Simulation summary

Q: What does r2SCAN+rVV10 give for a surface Pd atom (bonded to 9 Pd, and to N of the adsorbate; 0.1 Å above the adsorbate-free surface's top heavy atom) beside reacted SiH(NMe2)3 (split into C6H18N3Si (on Pd) and H (on Pd)) on bare Pd(111) (coverage 0.95 per nm²) (remark: other products may be lower)?
A: The shortest bond length Pd-Pd is 2.73 Å, the longest bond length Pd-Pd is 2.86 Å and the bond length Pd-N (to the adsorbate) is 2.22 Å.